DFT results

According to DFT (PBEsol), the Si atom adsorbed on Si–Ti-terminated C49-TiSi2(130) (ideal cut, lowest-energy termination) (remark: not checked against measurements; this ideal face wouldn't be stable in equilibrium) has an effective formation energy E_f,eff at T = 300 °C, referenced to the stoichiometric bulk of -0.29 eV.

According to DFT (r2SCAN), interstitial Cu in Cu2Al3 (P-3m1) (remark: not checked against measurements) has an effective defect formation energy in the stoichiometric compound at 300 °C of 0.41 eV.

At the RPBE level, the point defect Si_i in Si1 Y1 (Cmcm) (remark: not checked against measurements) shows an effective defect formation energy in the stoichiometric compound at 300 °C of 2.93 eV.

According to DFT (PBEsol), platinum-on-silicon-site plus silicon monovacancy pair in Pt2 Si1 (I4/mmm) (remark: the same calculation in r2SCAN missed its lab check on diffusion in compounds) has an effective defect formation energy in the stoichiometric compound at 300 °C of 4.26 eV.

According to DFT (PBEsol), a missing aluminum atom on the D022 Al3Ti(103) surface terminated by aluminum (ideal cut, lowest-energy termination) (remark: not checked against measurements; this ideal face wouldn't be stable in equilibrium) has an effective formation energy E_f,eff at T = 300 °C, referenced to the stoichiometric bulk of 0.12 eV.

At the DFT (PBEsol) level, the Rh-site vacancy at the Al/Rh-terminated surface of the CsCl-type RhAl(211) slab (ideal cut) (remark: not checked against measurements; this ideal face wouldn't be stable in equilibrium) shows an effective formation energy E_f,eff at T = 300 °C, referenced to the stoichiometric bulk of -0.02 eV.

At the DFT (r2SCAN) level, the point defect Al_i in Al3 Ta1 (I4/mmm) (D022 structure) (remark: not checked against measurements) shows an effective defect formation energy in the stoichiometric compound at 300 °C of 4.12 eV.

At the DFT (r2SCAN) level, the point defect Si_i in La1 Si2 (I4_1/amd) (remark: not checked against measurements) shows an effective defect formation energy in the stoichiometric compound at 300 °C of 2.57 eV.

At the DFT (r2SCAN) level, the Au vacancy on Al-terminated P21/m AuAl(001) (ideal cut, lowest-energy termination, cell with β = 92°) (remark: not checked against measurements; its lowest form is Au vacancy plus Al on Au's site plus Au on Al's site; may depend on the cell's size; this ideal face wouldn't be stable in equilibrium) shows an effective formation energy E_f,eff at T = 300 °C, referenced to the stoichiometric bulk of -0.39 eV.

At the DFT (r2SCAN) level, Al vacancy in Al3Lu (Pm-3m) (remark: this method missed its lab check on diffusion in compounds) shows an effective defect formation energy in the stoichiometric compound at 300 °C of 1.31 eV.

According to RPBE, the Si adatom on Pd-terminated Fe2P-type Pd2Si(10-11) (ideal cut, lowest-energy termination) (remark: not checked against measurements; the crystal distorts easily, so it may depend on the cell) has an effective formation energy E_f,eff at T = 300 °C, referenced to the stoichiometric bulk of 0.79 eV.

At the DFT (r2SCAN) level, a single Al adatom on the Al-terminated (001) surface of D0_22-Al3Nb (ideal cut, lowest-energy termination) (remark: not checked against measurements; this ideal face wouldn't be stable in equilibrium) shows an effective formation energy E_f,eff at T = 300 °C, referenced to the stoichiometric bulk of -0.04 eV.

According to DFT (PBEsol), the point defect Al_i in Al1 Sc1 (Pm-3m) (remark: not checked against measurements) has an effective defect formation energy in the stoichiometric compound at 300 °C of 3.22 eV.

At the DFT (r2SCAN) level, aluminum-on-nickel-site plus nickel monovacancy pair in Al1 Ni1 (Pm-3m) (remark: this method missed its lab check on diffusion in compounds) shows an effective defect formation energy in the stoichiometric compound at 300 °C of 2.80 eV.

According to DFT (r2SCAN), interstitial Si in CoSi (P213) (remark: not checked against measurements; its lowest form is Si on Co's site plus Co interstitial) has an effective defect formation energy in the stoichiometric compound at 300 °C of 6.43 eV and an association energy (positive if bound) for Si on Co's site and Co interstitial of 1.89 eV.

According to DFT (r2SCAN), Ca_ad on Ca/Si-terminated CaSi(001) (CrB type) (ideal cut) (remark: not checked against measurements; uses lower magnetic states in which it wasn't relaxed; this ideal face wouldn't be stable in equilibrium) has an effective formation energy E_f,eff at T = 300 °C, referenced to the stoichiometric bulk of 0.47 eV.

According to DFT (r2SCAN), Si on Rh's site paired with one Rh vacancy in RhSi (Pnma) (remark: this method missed its lab check on diffusion in compounds) has an effective defect formation energy in the stoichiometric compound at 300 °C of 4.60 eV.

According to RPBE, a surface Al vacancy on P6/mmm Zr4Al3(10-11) with Al/Zr termination (top atoms shifted to the lowest form found in the cut's own cell) (remark: not checked against measurements; may include the magnetism of the slab's underside; uses lower magnetic states in which it wasn't relaxed) has an effective formation energy E_f,eff at T = 300 °C, referenced to the stoichiometric bulk of 0.95 eV.

According to RPBE, the aluminum vacancy on the aluminum-terminated (111) face of C15-type Al2Sc (ideal cut, lowest-energy termination) (remark: not checked against measurements) has an effective formation energy E_f,eff at T = 300 °C, referenced to the stoichiometric bulk of 0.89 eV.

At the RPBE level, the Y adatom on Al/Y-terminated C15 Al2Y(111) (ideal cut, lowest-energy termination) (remark: not checked against measurements; uses lower magnetic states in which it wasn't relaxed; this ideal face wouldn't be stable in equilibrium) shows an effective formation energy E_f,eff at T = 300 °C, referenced to the stoichiometric bulk of 1.56 eV.

At the DFT (PBEsol) level, a surface Ca vacancy on R-3m CaSi2(11-20) with Ca/Si termination (top atoms shifted to the lowest form found in the cut's own cell) (remark: not checked against measurements; its lowest form is 2 × Si vacancy plus Si on Ca's site plus Si adatom; may not be converged with the cell's size; may depend on the cell's size; this form of the face wouldn't be stable in equilibrium) shows an effective formation energy E_f,eff at T = 300 °C, referenced to the stoichiometric bulk of 0.22 eV.

According to DFT (r2SCAN), the Si vacancy on Si-terminated fluorite CoSi2(111) (ideal cut, lowest-energy termination) (remark: not checked against measurements; this ideal face wouldn't be stable in equilibrium) has an effective formation energy E_f,eff at T = 300 °C, referenced to the stoichiometric bulk of 1.35 eV.

According to DFT (PBEsol), the point defect Lu_i in Lu1 Si1 (Cmcm) (remark: not checked against measurements; its lowest form is Lu on Si's site plus Si interstitial) has an effective defect formation energy in the stoichiometric compound at 300 °C of 6.39 eV.

According to DFT (r2SCAN), the point defect Al_i in Al3 Ni5 (Cmmm) (with the a axis shorter than b) (remark: not checked against measurements; its lowest form is Al on Ni's site plus Ni interstitial) has an effective defect formation energy in the stoichiometric compound at 300 °C of 4.07 eV and an association energy (positive if bound) for Al on Ni's site and Ni interstitial of 0.15 eV.